Computed values

rhombohedral MgCdSeTe (No. 160), +2% biaxial strain in the (10-10) plane, other dimensions held by DD-RSH-CAM → calculated E_g 1.88 eV
trigonal ZnHg2SSe2 (No. 156), at 6 GPa by HSE12s → calculated E_g 0.00 eV
CuAu-ordered Ga2PAs (P-4m2), -1% biaxial strain in the (001) plane by DFT-LDA → V/N 20.9 Å³/atom
monoclinic MoBr4 (No. 12), +0.8% uniaxial strain along [001] by optPBE-vdW → calculated E_g 0.00 eV
rhombohedral CdMn2GeO6 (No. 146) by GGA-PBEsol → formation energy from the elements -1.60 eV per atom
tetragonal Ti2CuAl2 (No. 107), +2% biaxial strain in the (001) plane by TPSS → electronic density of states near the Fermi level (within about 0.2 eV) 0.653 states/eV per atom
Y3Pt2In3 (P-62m) by SevenNet-0 (machine-learned potential) → formation energy from the elements -0.93 eV per atom
orthorhombic VAu2 (No. 71) by BEEF-vdW (remark: not the ground state; doubtful: it relaxed to a cell whose proportions differ from the given one's by over 8%) → calculated E_g 0.00 eV